First-principles data

At the PET-OMAD-S (machine-learned potential) level, Hf$_{4}$GeC$_{2}$P (No. 187) shows a mean atomic volume of 15.2 Å³/atom. At the AM05 level, A15 V$_{3}$Ga shows a mean atomic volume of 13.3 Å³/atom. According to HISS, Ba$_{2}$Al$_{6}$BiSb (No. 38) has a mean atomic volume of 26.1 Å³/atom. At the r²SCAN level, Li$_{2}$ZnGeTe$_{4}$ (No. 121) shows a mean atomic volume of 29.5 Å³/atom.